Crystal, Space group, Case, Method, Remark, Result
molybdenum monocarbide, "P-6m2, #187", germanium dopant on a carbon site (Ge_C), r²SCAN, -, Bader charge on Ge -0.31 e; μ(Ge) 0 Bohr magnetons; relaxation volume 11.7 Å3; nearest Ge–Mo separation 2.34 Å; nearest Ge–C separation 2.83 Å
p(2×2) asymmetric-dimer reconstruction of clean Ge(100), -, "surface Ge atom (bonded to 3 Ge, and to Hf of the adsorbate; 0.2 Å below the adsorbate-free surface's top heavy atom; one of 2 alike) beside intact adsorbed Hf(NMe2)4, 0.78 nm⁻² coverage", r²SCAN on r²SCAN+rVV10 geometries, -, "Bader charge on Ge in the ground state -0.22 e; Bader charge on core-ionised Ge, counting the hole's positive charge -0.46 e"
an extra Ge atom in amorphous Si4O5N2, -, "charge +1, mean over cells' lowest sites", r²SCAN, a learned potential made the glass; charge or spin leaves the guest in some cells, Bader charge of Ge 0.94 e; total magnetic moment 1 Bohr magnetons
clean Si0.5Ge0.5(100)-p(2×2) with buckled dimers, -, "surface Ge atom (bonded to Si and Ge, and to F and N of the adsorbate; 0.4 Å below the adsorbate-free surface's top heavy atom) beside reacted NF3 (split into FN (on Ge and Si), F (on Si) and F (on Ge)), 0.82 nm⁻² coverage", r²SCAN on r²SCAN+rVV10 geometries, one random arrangement of the alloy; other products may be lower, "Bader charge on Ge in the ground state 1.05 e; Bader charge on core-ionised Ge, counting the hole's positive charge 0.88 e"
divanadium nitride, "P-31m, #162", Ge_i migration, r²SCAN, -, q_Bader(Ge) at the transition state -0.62 e; local magnetic moment on Ge in the transition state 0 Bohr magnetons; relaxation volume at the saddle point 15.4 Å3; closest Ge-V contact in the saddle-point configuration 2.15 Å; closest Ge-N contact in the saddle-point configuration 2.59 Å
monoclinic HfO2(-111) hydroxylated to 2.3 bridged and 2.3 terminal OH groups/nm², -, "Ge atom (bonded to 4 Cl, and to 2 O of the surface) of intact adsorbed GeCl4, 0.76 nm⁻² coverage", r²SCAN on r²SCAN+rVV10 geometries, "at best metastable, as a reacted form is lower", "Bader charge on Ge in the ground state 2.12 e; Bader charge on core-ionised Ge, counting the hole's positive charge 2.15 e; core-hole-induced increase in the adsorbate's Bader electron count (overestimates CT) 0.33"
rutile germanium dioxide, "P42/mnm, #136", "cadmium dopant on a germanium site (Cd_Ge), charge -2, atom: Ge with 6 O at 1.80 to 1.94 Å, 2.9 Å from the defect", r²SCAN, -, ground-state Bader charge of Ge 2.61 e; Ge Bader charge variation ΔQ with respect to the perfect lattice 0.03 e
RuSi, Pm-3m, "Ge migration by the vacancy mechanism, on Si's site, paired with a vacancy of Si", r²SCAN, -, Bader charge on Ge in the most stable configuration 0.38 e; magnetic moment of the germanium atom in the minimum-energy configuration 0 Bohr magnetons; relaxation volume in the lowest-energy state -3.5 Å3; minimum Ge-Ru distance in the ground state 2.51 Å; minimum Ge-Si distance in the ground state 2.93 Å
interstitial Ge in amorphous ZrO2, -, "q = +2, average of the lowest-energy sites of the cells", r²SCAN, a learned potential made the glass, Bader charge of Ge 1.38 e; total magnetic moment 0.0 Bohr magnetons
zinc-blende CdTe, F-43m, "Ge on Cd's site, charge +2, atom: Ge with 4 Te at 2.66 Å, part of the defect", r²SCAN, -, ground-state Bader charge of Ge 0.50 e
trimolybdenum silicide, "Pm-3n, #223", Ge_i migration, r²SCAN, -, Bader charge on Ge in the most stable configuration -1.15 e; magnetic moment of the germanium atom in the minimum-energy configuration 0 Bohr magnetons; relaxation volume in the lowest-energy state 21.8 Å3; minimum Ge-Si distance in the ground state 2.13 Å; minimum Ge-Mo distance in the ground state 2.41 Å
trinickel silicide, "Pm-3m, #221", "germanium diffusing by the vacancy mechanism, begun from Ge on an Ni site and an Ni vacancy, lowest pair configuration with Ge relocated to an Si site", r²SCAN, -, Bader charge on Ge in the most stable configuration 0.23 e; magnetic moment of the germanium atom in the minimum-energy configuration 0 Bohr magnetons; relaxation volume in the lowest-energy state 1.2 Å3; minimum Ge-Ni distance in the ground state 2.38 Å; minimum Ge-Si distance in the ground state 2.61 Å
diniobium nitride, "P-31m, #162", "germanium dopant on a nitrogen site (Ge_N), energetically preferred site among the inequivalent ones", r²SCAN, -, Bader charge on Ge -1.35 e; μ(Ge) 0 Bohr magnetons; relaxation volume 16.6 Å3; nearest Ge–Nb separation 2.41 Å; nearest Ge–N separation 3.13 Å